With r2SCAN+D3(BJ)-ATM, we obtain for MgCu2GeTe4 (I-42m, #121) (remark: doubtful) a computed widest gap near the Fermi level of 0.378 eV.

Calculations on LaPd7 (Fm-3m, #225) with HSE06 yield a density of states within about 0.4 eV of the Fermi level of 0.684 states/eV per atom.

Calculations on a neutral As vacancy (site 3 of 6) in GaAl6As6Sb (Cm) (42-atom cell, from the pure elements) with vdW-DF2 (remark: doubtful: it includes the strain energy of another functional's geometry) yield a formation energy of 3.3 eV.

Calculations on the (11-20) surface of PtPd2Ge4 (R-3m) (7.9 Å film) with r2SCAN yield a density of states within about 0.2 eV of the Fermi level of 0.484 states/eV per atom.